| crystal | case | method | result |
|---|---|---|---|
| gaseous HOF⁺ | doublet, cation of: hypofluorous acid | ωB97X-D3(BJ) | Hirshfeld charge on O 0.35 e; Hirshfeld charge on H 0.35 e; Hirshfeld charge on F 0.30 e; unpaired spin population on oxygen from Hirshfeld analysis 0.68; unpaired spin population on hydrogen from Hirshfeld analysis 0.01; unpaired spin population on fluorine from Hirshfeld analysis 0.31 |
| gaseous HNCO⁺ | doublet, cation of: isocyanic acid | ωB97X-D3(BJ) | Hirshfeld charge on O 0.11 e; Hirshfeld charge on C 0.49 e; sum of Hirshfeld atomic charges in the NH group 0.40 e; unpaired spin population on oxygen from Hirshfeld analysis 0.26; unpaired spin population on carbon from Hirshfeld analysis 0.02; NH group Hirshfeld spin population 0.72 |